{"compound": "SnGeO4", "space_group": "Cmmm, no. 65", "system": "+0.75% [010]/[001] shear strain", "method": "SevenNet-0 (machine-learned potential)", "remark": "without LO-TO splitting", "highest Γ-point phonon frequency [cm-1]": 757}